BiCrCl6 (C2, monoclinic), using the BiCrBr6 cell parameters by rVV10 → magnetic moment 0.38 μB per atom
IrCo2 (Fd-3m, cubic) by r2SCAN meta-GGA → magnetic moment 1.60 μB per atom
MnFe5Al4 (P4/mmm) by GGA-PBEsol → magnetic moment 0.39 μB per atom
ZrMnGaC (P-6m2) by TASK → magnetic moment 0.64 μB per atom
Sr2CoN2O8 (C2/m, monoclinic) by GGA-PBEsol → magnetic moment 0.08 μB per atom
CoPtMn2 (I-4m2) by GGA-PBEsol (remark: doubtful: it relaxed to a cell whose proportions differ from the given one's by over 8%) → magnetic moment 0.26 μB per atom
C4H12Br4FeAs (F-43m, cubic), at a pressure of 1 GPa by r2SCAN+rVV10 → magnetic moment 0.23 μB per atom
MnFe4Pd2Ni (P4/mmm, tetragonal), -1.2% [100] uniaxial strain by MGGAC → magnetic moment 2.14 μB per atom
CrCo3 (I4/mmm), +1% biaxial strain in the (001) plane by GGA-PBEsol (remark: doubtful) → magnetic moment 0.39 μB per atom
CrFeSi2 (Fm-3m, cubic) by DFT-LDA → magnetic moment 0.25 μB per atom
CuMnGaS3 (P1), spins parallel by HSE06 hybrid DFT → magnetic moment 0.83 μB per atom
YMnFeGe2 (I-4m2), +1.5% biaxial strain in the (001) plane by HISS → magnetic moment 1.22 μB per atom